Crystal; Symmetry; Method; Lowest zone-center optical phonon frequency (negative if imaginary) [cm-1]
Hf4AlC2Se; #187; PBEsol; 65.09
ScZr4N4; I4/m; PBEsol; 191.8
Ti3Pt2NiGe3; Imm2; PBEsol; 96.71
YGaI4; #12; LDA; 34.32